Calculated properties

Compound; Space group; Case; Theory; Result
Ba2PtNi; R3m; (11-20) surface, 4.3 Å film; DFT-PBEsol; "mean nearest-neighbour distance 2.708 angstrom; z_max − z_min of the slab's atomic positions 2.130 angstrom; shortest nearest-neighbor distance 2.381 angstrom"
Rb2PtTe2; No. 71; (100) facet, 6.0 Å thick; DFT-r2SCAN; "mean nearest-neighbour distance 2.965 angstrom; z_max − z_min of the slab's atomic positions 4.438 angstrom; shortest nearest-neighbor distance 2.532 angstrom"
TaRh; No. 129; (001) facet, 6.0 Å thick; DFT-r2SCAN; "mean nearest-neighbour distance 2.550 angstrom; z_max − z_min of the slab's atomic positions 3.904 angstrom; shortest nearest-neighbor distance 2.550 angstrom"
GaAl3PSb3; No. 160; (11-20) facet, 6.4 Å thick; DFT-r2SCAN; "mean nearest-neighbour distance 2.542 angstrom; z_max − z_min of the slab's atomic positions 4.940 angstrom; shortest nearest-neighbor distance 2.321 angstrom"
Ca4Mg3; R-3; (10-10) surface, 8.6 Å film; DFT-r2SCAN; "mean nearest-neighbour distance 3.359 angstrom; z_max − z_min of the slab's atomic positions 7.979 angstrom; shortest nearest-neighbor distance 3.259 angstrom"
Hf2NiGeSi; C2/m; (010) surface, 5.8 Å film; DFT-r2SCAN; "mean nearest-neighbour distance 2.479 angstrom; z_max − z_min of the slab's atomic positions 4.237 angstrom; shortest nearest-neighbor distance 2.166 angstrom"
SrLaPd2As2; No. 164; (11-20) facet, 6.5 Å thick; DFT-r2SCAN; "mean nearest-neighbour distance 2.683 angstrom; z_max − z_min of the slab's atomic positions 4.529 angstrom; shortest nearest-neighbor distance 2.453 angstrom"
TiNb; -; (110) film, about 14 Å thick, with Fe for the outermost Nb; DFT-PBEsol; "mean nearest-neighbour distance 2.583 angstrom; distance between the outermost atomic planes 10.96 angstrom; substituent–host NN distance in the slab 2.353 angstrom"
SbVS4; P2/m; sheet, 2 layers; r2SCAN+D3(BJ); "mean nearest-neighbour distance 2.388 angstrom; distance between the outermost atomic planes 8.675 angstrom; average spacing between adjacent layers 5.810 angstrom"
Zr4CSb2As; P-3m1; (11-20) surface, 3.6 Å film; DFT-r2SCAN; "mean nearest-neighbour distance 2.528 angstrom; z_max − z_min of the slab's atomic positions 3.199 angstrom; shortest nearest-neighbor distance 2.197 angstrom"
B11 TiAu; -; (100) facet, 6.6 Å thick; DFT-r2SCAN; "mean nearest-neighbour distance 2.646 angstrom; z_max − z_min of the slab's atomic positions 5.013 angstrom; shortest nearest-neighbor distance 2.638 angstrom"
WTiO4; No. 18; (100) facet, 7.0 Å thick; DFT-r2SCAN; "mean nearest-neighbour distance 1.867 angstrom; z_max − z_min of the slab's atomic positions 6.981 angstrom; shortest nearest-neighbor distance 1.819 angstrom"